Simulation summary

r2SCAN+U shifted to the HSE06 gap gives Ba₂CeWO₆ (space group P-1, no. 2) a computed absorption threshold measured from the band-gap energy of 1.49 eV, a direct absorption onset at α = 10 μm⁻¹ of 3.38 eV, a coefficient of direct absorption for 589 nm light of 0.34 per μm and an ideal solar cell efficiency η (thickness L = 0.5 μm, direct absorption) of 6.0 %.
r2SCAN shifted to the HSE06 gap predicts that HgZnS₂ (space group Pmn2₁, no. 31) has a computed absorption threshold measured from the band-gap energy of 0.10 eV, a direct absorption onset at α = 10 μm⁻¹ of 2.72 eV, a coefficient of direct absorption for 589 nm light of 5.8 per μm and an ideal solar cell efficiency η (thickness L = 0.5 μm, direct absorption) of 29.0 %.
r2SCAN+U shifted to the HSE06 gap predicts that Ba₂WF₈ (space group C2/m, no. 12) has a computed absorption threshold measured from the band-gap energy of 3.42 eV, a direct absorption onset at α = 10 μm⁻¹ of 6.67 eV, a coefficient of direct absorption for 589 nm light of 0.00 per μm and an ideal solar cell efficiency η (thickness L = 0.5 μm, direct absorption) of 0.3 %.
r2SCAN shifted to the HSE06 gap + SOC predicts that Ba₅Bi₂OTe (space group P4/mmm, no. 123) has a computed absorption threshold measured from the band-gap energy of 0.12 eV, a direct absorption onset at α = 10 μm⁻¹ of 1.57 eV, a coefficient of direct absorption for 589 nm light of 21 per μm and an ideal solar cell efficiency η (thickness L = 0.5 μm, direct absorption) of 10.9 %.
r2SCAN+rVV10 shifted to the HSE06 gap predicts that Rb2CeAg2Se4 (space group C2/m) has a computed absorption threshold measured from the band-gap energy of 0.32 eV, a direct absorption onset at α = 10 μm⁻¹ of 2.02 eV, a coefficient of direct absorption for 589 nm light of 15 per μm and an ideal solar cell efficiency η (thickness L = 0.5 μm, direct absorption) of 20.1 %.
r2SCAN+rVV10 shifted to the HSE06 gap predicts that KAgTe (space group P6₃/mmc, no. 194) has a computed absorption threshold measured from the band-gap energy of 0.02 eV, a direct absorption onset at α = 10 μm⁻¹ of 2.13 eV, a coefficient of direct absorption for 589 nm light of 8.8 per μm and an ideal solar cell efficiency η (thickness L = 0.5 μm, direct absorption) of 31.9 %.
r2SCAN+U shifted to the HSE06 gap gives Ti₃O₅ (space group P2/c, no. 13) a computed absorption threshold measured from the band-gap energy of 0.13 eV, a direct absorption onset at α = 10 μm⁻¹ of 1.88 eV, a coefficient of direct absorption for 589 nm light of 24 per μm and an ideal solar cell efficiency η (thickness L = 0.5 μm, direct absorption) of 25.2 %.
r2SCAN+rVV10 shifted to the HSE06 gap gives Pb₂Bi₂S₅ (space group P-3m1, no. 164) a computed absorption threshold measured from the band-gap energy of 0.30 eV, a direct absorption onset at α = 10 μm⁻¹ of 1.84 eV, a coefficient of direct absorption for 589 nm light of 8.3 per μm and an ideal solar cell efficiency η (thickness L = 0.5 μm, direct absorption) of 26.6 %.